| Crystal | Case | Method | Remark | Nearest-neighbour distance from the molecule's Ru to inhibitor O [Å] | Height of the precursor Ru atom above the topmost heavy atom of the undisturbed layer [Å] | net Bader charge on the adsorbed molecule [e] |
|---|---|---|---|---|---|---|
| non-crystalline SiO2 with 4.1 surface OH groups per square nanometer | RuO4 adsorbed on a full inhibitor layer of HCOOH (bound by HCOOH + OH* → CHO2* + H2O; 4.1 per nm²), in-plane cell area 1.45 nm² | r2SCAN+rVV10 | one patch of a glass that a learned potential made; the slab has a lower form | 3.02 | -2.6 | -0.04 |